Computed values

| Formula | System | Theory | Remark | Result |
|---|---|---|---|---|
| [SnCl3(OH)(H2O)2] = [SnCl3(OH)2(H2O)]⁻ + H⁺ in aqueous solution | - | PBE0-D3(BJ)/SMD//B3LYP-D4 with no outer waters and a literature proton hydration energy | the same calculation in ωB97M-V/SMD missed its lab check; the method's mean absolute error on like measurements is 4.1 log units | ionisation constant pKa at 25 °C 2.5 |
| [MoO(O2)2(OH)]⁻ = [MoO2(O2)2]²⁻ + H⁺ (aqueous) | ligand, in any protonation state: peroxide | LC-ωPBE-D3(BJ)/SMD//B3LYP-D4 with no outer waters and a literature proton hydration energy | the same calculation in ωB97M-V/SMD missed its lab check; the method's mean absolute error on like measurements is 4.1 log units | ionisation constant pKa at 25 °C 14.1 |
| H⁺ release from [Ru(NH3)(H2O)5]³⁺ to form [Ru(NH3)(OH)(H2O)4]²⁺ in aqueous solution | - | PBE0-D3(BJ)/SMD//B3LYP-D4 with no outer waters and a literature proton hydration energy | the same calculation in ωB97M-V/SMD missed its lab check; the method's mean absolute error on like measurements is 4.1 log units | ionisation constant pKa at 25 °C -4.5 |
| [WO(OH)3(H2O)2] = [WO(OH)4(H2O)]⁻ + H⁺ in aqueous solution | - | PBE0-D3(BJ)/SMD//B3LYP-D4 with no outer waters and a literature proton hydration energy | the same calculation in ωB97M-V/SMD missed its lab check; the method's mean absolute error on like measurements is 4.1 log units | ionisation constant pKa at 25 °C 4.4 |
| dissociation of [Fe(C2H7O7P2)(OH)(H2O)4]⁺ into [Fe(C2H6O7P2)(OH)(H2O)3], H2O and H⁺ in water | ligand, in any protonation state: 1-hydroxyethane-1,1-diphosphonate | ωB97M-V/SMD//B3LYP-D4 with no outer waters and a literature proton hydration energy | this method missed its lab check; the method's mean absolute error on like measurements is 4.1 log units | ionisation constant pKa at 25 °C -4.8; standard-state reaction Gibbs free energy (25 °C) -27.2 kJ mol⁻¹ |
| [FeCl3(H2O)3](aq) ⇌ [FeCl3(OH)]⁻(aq) + 2 H2O + H⁺(aq) | - | PBE0-D3(BJ)/SMD//B3LYP-D4 with 12 explicit outer waters | the same calculation in ωB97M-V/SMD missed its lab check; the method's mean absolute error on like measurements is 2.2 log units | ionisation constant pKa at 25 °C 3.4 |
| the aqueous equilibrium [Si(C2H3O2)2(OH)2] + H2O ⇌ [Si(C2H3O2)2(OH)3]⁻ + H⁺ | ligand, in any protonation state: acetate | LC-ωPBE-D3(BJ)/SMD//B3LYP-D4 with no outer waters and a literature proton hydration energy | the same calculation in ωB97M-V/SMD missed its lab check; the method's mean absolute error on like measurements is 4.1 log units | ionisation constant pKa at 25 °C 4.4 |
| [BF(OH)3]⁻ = [BOF(OH)2]²⁻ + H⁺ (aqueous) | - | r2SCAN-D4/SMD//B3LYP-D4 with no outer waters and a literature proton hydration energy | the same calculation in ωB97M-V/SMD missed its lab check; the method's mean absolute error on like measurements is 4.0 log units | ionisation constant pKa at 25 °C 30.6 |
| [Si(H2SiO4)(OH)3]⁻ = [SiO(H2SiO4)(OH)2]²⁻ + H⁺ (aqueous) | ligand, in any protonation state: silicate | DLPNO-CCSD(T)/CBS//B3LYP-D4 plus ωB97M-V/SMD solvation with no outer waters and a literature proton hydration energy | the same calculation in ωB97M-V/SMD missed its lab check; the method's mean absolute error on like measurements is 4.4 log units | ionisation constant pKa at 25 °C 17.3 |
| [CoF4(H2O)2]⁻ = [CoF4(OH)(H2O)]²⁻ + H⁺ (aqueous) | - | r2SCAN-D4/SMD//B3LYP-D4 with 12 explicit outer waters | the same calculation in ωB97M-V/SMD missed its lab check; the method's mean absolute error on like measurements is 2.6 log units | ionisation constant pKa at 25 °C 6.2 |
| [TaO(C2H4NO2)(OH)2(H2O)] = [TaO(C2H4NO2)(OH)3]⁻ + H⁺ in aqueous solution | ligand, in any protonation state: glycinate | ωB97M-V/SMD//B3LYP-D4 with no outer waters and a literature proton hydration energy | this method missed its lab check; the method's mean absolute error on like measurements is 4.1 log units | ionisation constant pKa at 25 °C 4.1; standard-state reaction Gibbs free energy (25 °C) 23.3 kJ mol⁻¹ |
| acid–base equilibrium C3H3O4⁻ ⇌ H⁺ + C3H2O4²⁻ in aqueous medium | ligand, in any protonation state: malonate | LC-ωPBE-D3(BJ)/SMD//B3LYP-D4 with no outer waters and a literature proton hydration energy | the same calculation in ωB97M-V/SMD missed its lab check; the method's mean absolute error on like measurements is 3.8 log units | ionisation constant pKa at 25 °C 14.1 |
| the aqueous equilibrium C6H14NO4⁺ ⇌ C6H13NO4 + H⁺ | ligand, in any protonation state: bicinate | ωB97M-V/SMD//B3LYP-D4 with 12 explicit outer waters | the method's mean absolute error on like measurements is 1.1 log units | ionisation constant pKa at 25 °C -0.4; standard-state reaction Gibbs free energy (25 °C) -2.3 kJ mol⁻¹ |
| aqueous equilibrium [LaF5]²⁻ + H2O ⇌ [LaF5(OH)]³⁻ + H⁺ | - | ωB97M-V/C-PCM//B3LYP-D4 with no outer waters and a literature proton hydration energy | the same calculation in ωB97M-V/SMD missed its lab check | ionisation constant pKa at 25 °C 16.1 |
| [WO2Cl(OH)(H2O)2] = [WO2Cl(OH)2(H2O)]⁻ + H⁺ in aqueous solution | - | ωB97M-V/SMD//B3LYP-D4 with no outer waters and a literature proton hydration energy | this method missed its lab check; the method's mean absolute error on like measurements is 4.1 log units | ionisation constant pKa at 25 °C -2.0; standard-state reaction Gibbs free energy (25 °C) -11.5 kJ mol⁻¹ |
| the aqueous equilibrium [Co(SO4)(H2O)5] ⇌ [Co(SO4)(OH)(H2O)4]⁻ + H⁺ | ligand, in any protonation state: sulfate | r2SCAN-D4/SMD//B3LYP-D4 with no outer waters and a literature proton hydration energy | the same calculation in ωB97M-V/SMD missed its lab check; the method's mean absolute error on like measurements is 4.0 log units | ionisation constant pKa at 25 °C 11.4 |
| [Cu(OH)3(H2O)]⁻ = [Cu(OH)4]²⁻ + H⁺ (aqueous) | - | ωB97M-V/SMD//B3LYP-D4 with no outer waters and a literature proton hydration energy | this method missed its lab check; the method's mean absolute error on like measurements is 4.1 log units | ionisation constant pKa at 25 °C 15.3; standard-state reaction Gibbs free energy (25 °C) 87.3 kJ mol⁻¹ |
| solution-phase equilibrium [FeF(H2O)5]⁺ ⇄ [FeF(OH)(H2O)4] + H⁺ (solvent: water) | - | ωB97M-V/SMD//B3LYP-D4 with 12 explicit outer waters | this method missed its lab check; the method's mean absolute error on like measurements is 1.6 log units | ionisation constant pKa at 25 °C 10.3; standard-state reaction Gibbs free energy (25 °C) 58.7 kJ mol⁻¹ |
| [NbOCl2(OH)(H2O)2] = [NbOCl2(OH)2(H2O)]⁻ + H⁺ in aqueous solution | - | DLPNO-CCSD(T)/CBS//B3LYP-D4 plus ωB97M-V/SMD solvation with no outer waters and a literature proton hydration energy | the same calculation in ωB97M-V/SMD missed its lab check; the method's mean absolute error on like measurements is 4.4 log units | ionisation constant pKa at 25 °C 3.0 |
| the aqueous equilibrium [Ru(C6H4O2)(H2O)4]⁺ ⇌ [Ru(C6H4O2)(OH)(H2O)3] + H⁺ | ligand, in any protonation state: catecholate | ωB97M-V/SMD//B3LYP-D4 with 12 explicit outer waters | this method missed its lab check; the method's mean absolute error on like measurements is 1.6 log units | ionisation constant pKa at 25 °C 3.5; standard-state reaction Gibbs free energy (25 °C) 20.1 kJ mol⁻¹ |
| H⁺ release from [Cr(NH3)2(H2O)4]³⁺ to form [Cr(NH3)2(OH)(H2O)3]²⁺ in aqueous solution | - | PBE0-D3(BJ)/SMD//B3LYP-D4 with 12 explicit outer waters | the same calculation in ωB97M-V/SMD missed its lab check; the method's mean absolute error on like measurements is 2.2 log units | ionisation constant pKa at 25 °C 2.6 |
| solution-phase equilibrium [Ni(C2H3O2)(H2O)5]⁺ ⇄ [Ni(C2H3O2)(OH)(H2O)4] + H⁺ (solvent: water) | ligand, in any protonation state: acetate | PBE0-D3(BJ)/SMD//B3LYP-D4 with no outer waters and a literature proton hydration energy | the same calculation in ωB97M-V/SMD missed its lab check; the method's mean absolute error on like measurements is 4.1 log units | ionisation constant pKa at 25 °C 13.7 |
| [Co(OH)3(H2O)3] = [Co(OH)4(H2O)2]⁻ + H⁺ in aqueous solution | - | r2SCAN-D4/SMD//B3LYP-D4 with no outer waters and a literature proton hydration energy | the same calculation in ωB97M-V/SMD missed its lab check; the method's mean absolute error on like measurements is 4.0 log units | ionisation constant pKa at 25 °C 12.3 |
| solution-phase equilibrium [Co(C2H3O2)(H2O)5]⁺ ⇄ [Co(C2H3O2)(OH)(H2O)4] + H⁺ (solvent: water) | ligand, in any protonation state: acetate | ωB97M-V/SMD//B3LYP-D4 with 12 explicit outer waters | this method missed its lab check; the method's mean absolute error on like measurements is 1.6 log units | ionisation constant pKa at 25 °C 8.9; standard-state reaction Gibbs free energy (25 °C) 51.0 kJ mol⁻¹ |